| compound | system | method | remark | Al 2p3/2 XPS peak position on a binding-energy scale zeroed at the adsorbate-free surface's vacuum level and calibrated with one measured line [eV] |
|---|---|---|---|---|
| clean α-Al₂O₃(0001) surface | surface Al atom (bonded to 6 O; 0.7 Å below the adsorbate-free surface's top heavy atom) beside reacted Cl2 (split into Cl (on O) and Cl (on Al)), adsorbate coverage of 0.73 per nm² | PBEsol ΔSCF on r2SCAN+rVV10 geometries | its lab check passed, but had no case like this; its calibration, in a metal, may not carry over; other products may be lower | 78.54 |